[LAK with a full core hole on r2SCAN geometries] underdense amorphous InGaZnO4 of density 5.24 g/cm³, O atom (neighbours In at 2.05 Å (which has 4 O), In at 2.08 Å (5 O), In at 2.13 Å (6 O)), quenched structure 8, no defects, broadening of 1 eV, energy axis shifted so the ZnO peak matches experiment (remark: such values missed their lab check; a learned potential made the glass): leading-edge position of the O K-edge XAS at σ_abs = 0.25 Mb = 531.39 eV, center of gravity of the O K-edge absorption from 528 to 548 eV = 537.98 eV, location of the 1st of 2 maxima in the O K-edge absorption cross-section = 533.2 eV, hν at the 2nd of 2 O K-edge absorption maxima = 537.4 eV